First-principles data

| crystal | system | functional | remark | result |
|---|---|---|---|---|
| Ge•(Si₂Ge) dangling bond near the relaxed Si₀.₅Ge₀.₅(001)/SiO₂ boundary | 1.4 Å into the Si0.5Ge0.5 from interface 1, total charge 0, reaction: Ge-F + H2O → Ge-OH + HF | HSE06 | one path at one site in one model; not checked against measurements | forward activation energy 1.03 eV; energy of the transition state relative to the final state 0.85 eV; reaction energy 0.18 eV |
| an O vacancy near the interface of HfO2/SiO2 on Si0.5Ge0.5(001) strained to Si | 1.1 Å into the amorphous SiO2 from interface 1, the upper (001) face of Si0.5Ge0.5 against SiO2, total charge 0, reaction: Si-Si + H2O → Si-OH + H-Si | r2SCAN | one path at one site in one model; may include a change elsewhere in the stack; not checked against measurements | forward activation energy 0.50 eV; energy of the transition state relative to the final state 2.70 eV; reaction energy -2.20 eV |
| Si DB backed by three Si atoms near the Si(001)/HfO₂ interface | 0.6 Å into the Si from interface 1, the upper (001) face of Si against HfO2, total charge 0, reaction: Si• + HCl → Si-Cl + H | HSE06 | one path at one site in one model; the bonds that change differ from those named; the released atom ends up bonded, not free; not checked against measurements | forward activation energy 0.11 eV; energy of the transition state relative to the final state 1.52 eV; reaction energy -1.41 eV |
| a Si dangling bond (backed by three Si) near the interface of SiO2 on Si(001) (model 3) | 0.8 Å into the Si from interface 2, total charge 0, reaction: Si• + HCl → Si-Cl + H | RPBE | one path at one site in one model; the start was held apart, and is no minimum; the released atom ends up bonded, not free; may include a change elsewhere in the stack; not checked against measurements | forward activation energy 0.59 eV; reaction energy -0.44 eV |